Simulation summary

Mn2Sn [Pnma] / r2SCAN / main component V$_{zz}$ of the EFG tensor at Sn 8.78 ×10²¹ V/m² / electric field gradient asymmetry η at the tin nucleus 0.01
rhombohedral cupric phosphate [R3, no. 146] / HSE06 / computed direct gap E$_g$^dir 3.52 eV
monoclinic Tl$_2$AuBr$_5$ [C2/m, no. 12] / HSE06 / computed E$_g$ 1.4 eV
monoclinic BaFe$_2$Se$_3$ [Pm, no. 6] / r2SCAN+rVV10 / second-order elastic constant C$_{46}$ 3.4 GPa
tetragonal Ca$_2$Pt$_7$GaAs$_3$ [I$\bar{4}$m2, no. 119] / r2SCAN / calcium 3d density of states at the Fermi energy per eV per calcium atom 0.14 / platinum 5d density of states at the Fermi energy per eV per platinum atom 0.34 / gallium 4s density of states at the Fermi energy per eV per gallium atom 0.048 / gallium 4p density of states at the Fermi energy per eV per gallium atom 0.089 / arsenic 4s density of states at the Fermi energy per eV per arsenic atom 0.030 / arsenic 4p density of states at the Fermi energy per eV per arsenic atom 0.33
LaHfNbN3 [P21/m] / r2SCAN / magnitude of the Hf quadrupole coupling constant 920 MHz / highest Hf NQR frequency 196 MHz / main component V$_{zz}$ of the EFG tensor at Nb -1.06 ×10²¹ V/m² / electric field gradient asymmetry η at the niobium nucleus 0.56 / magnitude of the Nb quadrupole coupling constant 8.17 MHz / highest Nb NQR frequency 1.33 MHz
orthorhombic Hf$_2$Zr$_3$In [Pmc2$_1$, no. 26] / r2SCAN / In 5p PDOS per atom integrated over occupied states 2.4 / centre of gravity of the occupied In 5p states with respect to the Fermi energy -2.54 eV
monoclinic Ag$_5$InTe$_6$ [C2/m, no. 12] / HSE06 / computed E$_g$ 0.0 eV